[r²SCAN] YbNi4Cd [F-43m], (111) surface, ending in Cd over Ni and, on the other side, ending in 3 Ni over Yb: mean surface energy γ = 1.79 J/m^2, average tensile surface stress (τ_11 + τ_22)/2 = 0.9 N/m
[r²SCAN] PtNi3 [P4/mmm], (001) slab, top layer Pt, then Ni and, on the other side, top layer Ni, then Ni and Ni: mean surface energy γ = 2.22 J/m^2, average tensile surface stress (τ_11 + τ_22)/2 = 2.6 N/m
[r²SCAN] Al3Fe [P42/mnm], (101) slab, top layer Fe, then Al and, on the other side, top layer Al, then Al and Al: mean surface energy γ = 2.04 J/m^2, average tensile surface stress (τ_11 + τ_22)/2 = 2.2 N/m
[r2SCAN+U] MnCaSr3O6 [R-3c], (10-11) slab, top layer O, then SrCa and, on the other side, top layer Sr, then O: mean surface energy γ = 1.27 J/m^2, occupied surface-state level above the bulk VBM = 0.72 eV, E_CBM − E_SS (lowest unoccupied surface state) = 0.45 eV, average tensile surface stress (τ_11 + τ_22)/2 = 0.6 N/m
[r²SCAN] V4WMo3 [Pmmm], (010) surface, ending in V2Mo2 over V2WMo and, on the other side, ending in V2WMo over V2Mo2: mean surface energy γ = 2.96 J/m^2, average tensile surface stress (τ_11 + τ_22)/2 = 4.1 N/m
[r2SCAN+rVV10] In2CuAgTe4 [I-4], (101) slab, top layer Te, then In and Te and, on the other side, top layer Cu, then Te and Ag: mean surface energy γ = 0.46 J/m^2, average tensile surface stress (τ_11 + τ_22)/2 = 0.3 N/m
[r²SCAN] ordered SrIn0.5Al1.5 [Cm], (001) slab, top layer Sr, then Al and, on the other side, top layer Sr, then In: mean surface energy γ = 0.60 J/m^2, average tensile surface stress (τ_11 + τ_22)/2 = 0.8 N/m
[r²SCAN] CuTmGe [P63/mmc], (0001) slab, top layer CuGe, then Tm and, on the other side, top layer Tm, then CuGe: mean surface energy γ = 1.80 J/m^2, average tensile surface stress (τ_11 + τ_22)/2 = 1.2 N/m
[r²SCAN] Sc7Te [Cmcm], (001) slab, top layer ScTe, then Sc and, on the other side, top layer Sc, then Sc and Sc: mean surface energy γ = 1.04 J/m^2, average tensile surface stress (τ_11 + τ_22)/2 = 0.7 N/m
[r²SCAN] Nb6O [C2/m], (001) slab, top layer O, then 2 Nb and, on the other side, top layer 2 Nb, then Nb: mean surface energy γ = 2.15 J/m^2, average tensile surface stress (τ_11 + τ_22)/2 = 3.2 N/m
[r²SCAN] Sn2Ag2YLa [P3m1], (0001) slab, top layer La, then Sn and, on the other side, top layer Ag, then Sn: mean surface energy γ = 1.21 J/m^2, average tensile surface stress (τ_11 + τ_22)/2 = 0.7 N/m
[r²SCAN] Sc5SbSe5 [C2/m], (20-1) slab, top layer Sc3SbSe2, then Sc2Se3 and, on the other side, top layer Sc2Se3, then Sc3SbSe2: mean surface energy γ = 0.51 J/m^2, average tensile surface stress (τ_11 + τ_22)/2 = 1.4 N/m